Computed values

Q: What does ωB97M-V//r2SCAN+rVV10 give for AlMe3 adsorbed on amorphous Si2N2O with 1.7 NH2, 3.4 OH and 3.4 NH per nm² (molecular adsorption, coverage 0.85 nm⁻²) (remark: not checked against measurements; one small patch, and a learned potential made the glass; counts from the monomer, though the vapour can be largely dimers; the surface is metastable, as it has a lower form)?
A: The adsorption energy (negative if bound) is -1.38 eV.

Q: What does RPBE//rev-vdW-DF2 give for HCl on tetragonal MoSi2(112) with Si termination (remark: the same calculation in rev-vdW-DF2 missed its lab check)?
A: The adsorption energy (negative if bound) is 0.01 eV.

Q: What does optB88-vdW//rev-vdW-DF2 give for Co(EtCp)2 adsorbed on Si-terminated CoSi2(111) (remark: the same calculation in rev-vdW-DF2 missed its lab check)?
A: The adsorption energy (negative if bound) is -1.95 eV and the formation energy (against Co(s), CH4(g) and H2(g)) is 12.54 eV.

Q: What does rev-vdW-DF2 give for AlFI2/RhAl(110) with mixed Al/Rh termination (remark: this method missed its lab check; a bond is so stretched that an adsorbate may be little more than its pieces; some starts fell apart, so it may be short-lived)?
A: The adsorption energy (negative if bound) is -3.14 eV and the formation energy (against Al(s), HF(g), HI(g) and H2(g)) is -6.18 eV.

Task: estimate the optB88-vdW//rev-vdW-DF2 result for adsorbed CH3C(CH3)O on W(110) (remark: the same calculation in rev-vdW-DF2 missed its lab check).
Answer: adsorption energy (negative if bound) -1.97 eV and formation energy (against CH4(g), H2O(g) and H2(g)) 0.85 eV

Task: estimate the RPBE//rev-vdW-DF2 result for adsorbed CH3Cl on Ru(0001) (remark: the same calculation in rev-vdW-DF2 missed its lab check).
Answer: adsorption energy (negative if bound) 0.01 eV and formation energy (against CH4(g), HCl(g) and H2(g)) 0.95 eV

Task: estimate the HSE06-D3//r2SCAN+rVV10 result for AlMe3 adsorbed on fluorinated MgO(111), with 13.1 bridging F per nm² (molecular adsorption, coverage 1.09 nm⁻²) (remark: not checked against measurements; counts from the monomer, though the vapour can be largely dimers).
Answer: adsorption energy (negative if bound) -0.64 eV

Task: estimate the RPBE-D3//r2SCAN+rVV10 result for XeF2 adsorbed on Si(100)-(2×1) with one OH and one H per dimer, all OH on the same side of the row (molecular adsorption, coverage 0.85 nm⁻²) (remark: not checked against measurements; at best metastable, as a reacted form is lower in r2SCAN+rVV10).
Answer: adsorption energy (negative if bound) -0.35 eV

Task: estimate the r2SCAN+rVV10//rev-vdW-DF2 result for CH3CH(CH3)CH3 adsorbed on the Al-terminated Al3Ta(110) surface (remark: the same calculation in rev-vdW-DF2 missed its lab check).
Answer: adsorption energy (negative if bound) -0.35 eV and formation energy (against CH4(g) and H2(g)) 1.80 eV

Task: estimate the rev-vdW-DF2 result for adsorbed CH3CN on Cu(111) (remark: this method missed its lab check).
Answer: adsorption energy (negative if bound) -0.48 eV and formation energy (against CH4(g), NH3(g) and H2(g)) 2.93 eV

Q: What does rev-vdW-DF2//r2SCAN+rVV10 give for B(OEt)3 adsorbed on α-cristobalite SiO2(101) with 4.9 single silanols per nm² (coverage 0.61 per nm², intact) (remark: the same calculation in r2SCAN+rVV10 missed its lab check)?
A: The adsorption energy (negative if bound) is -0.93 eV.

Task: estimate the HSE06-D3//r2SCAN+rVV10 result for ZnCl2-adsorbed hydroxylated wurtzite ZnO(0001) slab with 5.6 bridging OH/nm² (molecular adsorption, coverage 0.92 nm⁻²) (remark: not checked against measurements; the slab has an unscreened polarization field; a bond of the surface opens).
Answer: adsorption energy (negative if bound) -2.99 eV

Q: What does rev-vdW-DF2//r2SCAN+rVV10 give for aniline adsorbed on fluorinated monoclinic HfO2(-111), with 18.3 F per nm² (molecular adsorption, coverage 0.76 nm⁻²) (remark: not checked against measurements; the surface is metastable, as it has a lower form; a bond of the surface opens)?
A: The adsorption energy (negative if bound) is -1.51 eV.

Q: What does r2SCAN+rVV10//rev-vdW-DF2 give for Pt(PF3)4 adsorbed at the (011) face of PtSi with Si termination (axis convention b < a < c) (remark: the same calculation in rev-vdW-DF2 missed its lab check)?
A: The adsorption energy (negative if bound) is -0.66 eV and the formation energy (against Pt(s), HF(g), PH3(g) and H2(g)) is -8.75 eV.

Task: estimate the rev-vdW-DF2 result for HI on the bare RuAl(110) surface (molecular adsorption, coverage 1.00 nm⁻²) (remark: the same calculation in r2SCAN+rVV10 missed its lab check; at best metastable, as a reacted form is lower in r2SCAN+rVV10).
Answer: adsorption energy (negative if bound) -0.81 eV

Task: estimate the r2SCAN+rVV10//rev-vdW-DF2 result for H2O/Al3Sc(111) with mixed Al/Sc termination (remark: the same calculation in rev-vdW-DF2 missed its lab check).
Answer: adsorption energy (negative if bound) -0.85 eV

Task: estimate the r2SCAN+rVV10 result for acetic acid adsorbed on bare monoclinic ZrO2(-111) (molecular adsorption, coverage 0.75 nm⁻²) (remark: at best metastable, as a reacted form is lower in r2SCAN+rVV10).
Answer: adsorption energy (negative if bound) -1.61 eV

Task: estimate the optB88-vdW//rev-vdW-DF2 result for Al(Me-AMD)(CH3)2 adsorbed on Al/Co-terminated CoAl(110) (Me-amd: N,N'-dimethylacetamidinate) (remark: the same calculation in rev-vdW-DF2 missed its lab check; a bond is so stretched that an adsorbate may be little more than its pieces).
Answer: adsorption energy (negative if bound) -1.85 eV and formation energy (against Al(s), CH4(g), NH3(g) and H2(g)) 2.44 eV

Task: estimate the HSE06-D3//r2SCAN+rVV10 result for SiH3(NMe2) adsorbed on fluorinated rutile TiO2(110), with 5.2 terminal F and 5.2 bridging F per nm² (coverage 0.87 per nm², intact) (remark: not checked against measurements; the program warned about an electronic state; the gap nearly closes, so it's sensitive to the cell and method; depends on the slab's thickness; the surface is metastable, as it has a lower form; at best metastable, as a reacted form is lower in r2SCAN+rVV10).
Answer: adsorption energy (negative if bound) -0.54 eV

Q: What does r2SCAN+rVV10//rev-vdW-DF2 give for AlH2(iPr-amd) adsorbed on Co(0001) (iPr-amd: N,N'-diisopropylacetamidinate) (remark: the same calculation in rev-vdW-DF2 missed its lab check)?
A: The adsorption energy (negative if bound) is -2.37 eV and the formation energy (against Al(s), CH4(g), NH3(g) and H2(g)) is 4.80 eV.

Task: estimate the rev-vdW-DF2 result for CH3NH2 adsorbed on Si-terminated C54-TiSi2(111) (remark: this method missed its lab check).
Answer: adsorption energy (negative if bound) -0.86 eV and formation energy (against CH4(g), NH3(g) and H2(g)) 0.18 eV

Task: estimate the RPBE-D3//r2SCAN+rVV10 result for WF6 precursor or reactant on a fluorinated α-Al2O3(0001) surface with 15.3 bridging fluorine atoms per nm² (molecular adsorption, coverage 0.73 nm⁻²) (remark: not checked against measurements).
Answer: adsorption energy (negative if bound) -0.26 eV

Q: What does r2SCAN+rVV10//rev-vdW-DF2 give for CH3CH2CH2CH3/TiSi(210) (Si termination, lattice parameters b < c < a) (remark: the same calculation in rev-vdW-DF2 missed its lab check)?
A: The adsorption energy (negative if bound) is -0.52 eV and the formation energy (against CH4(g) and H2(g)) is 1.69 eV.

Q: What does rev-vdW-DF2 give for atomic F adsorbed on bare tetragonal W2N(001), of the β-Mo2N type (θ = 0.68 nm⁻²) (remark: the same calculation in r2SCAN+rVV10 missed its lab check; the clean slab may have lower forms; the surface is metastable, as it has a lower form; a bond of the surface opens)?
A: The adsorption energy (negative if bound) is -5.50 eV and the adsorption energy (against half a free F2 molecule) is -4.32 eV.